DFT results

Task: estimate the PBE0-D3(BJ) result for the gas-phase reaction BiBr3 → BiBr2 + Br.
Answer: initial-state Bi-Br bond length for the ligand that is lost 2.577 angstrom, total bond order to the leaving ligand (Wiberg-Mayer analysis) 0.90, relaxed bond stiffness (inverse compliance) of the bond being cleaved 168 N/m, Bader fragment charge of the leaving ligand before dissociation -0.45 e and unrelaxed electronic dissociation energy 283 kJ mol⁻¹

Q: What does PBE0-D3(BJ) give for the gas-phase reaction BiMe2Br → BiMe2 + Br?
A: The initial-state Bi-Br bond length for the ligand that is lost is 2.612 angstrom, the total bond order to the leaving ligand (Wiberg-Mayer analysis) is 0.84, the relaxed bond stiffness (inverse compliance) of the bond being cleaved is 157 N/m, the Bader fragment charge of the leaving ligand before dissociation is -0.52 e and the unrelaxed electronic dissociation energy is 306 kJ mol⁻¹.

Q: What does PBE0-D3(BJ) give for the gas-phase reaction BiH2Br → BiH2 + Br?
A: The initial-state Bi-Br bond length for the ligand that is lost is 2.599 angstrom, the total bond order to the leaving ligand (Wiberg-Mayer analysis) is 0.89, the relaxed bond stiffness (inverse compliance) of the bond being cleaved is 166 N/m, the Bader fragment charge of the leaving ligand before dissociation is -0.48 e and the unrelaxed electronic dissociation energy is 279 kJ mol⁻¹.